DFT results

crystal & case & method & remark & ¹⁷O quadrupole coupling constant (C_Q) [MHz] \\
\hline
low-density a-InGaZnO$_{4}$ (ρ = 5.24 g/cm³) & O atom (bonded to 2 Ga and 1 Zn at 1.81 to 2.01 Å), undefected host, quenched structure no. 5 & HSE06 on r2SCAN geometries & such values missed their lab check; a learned potential made the glass & 4.53 \\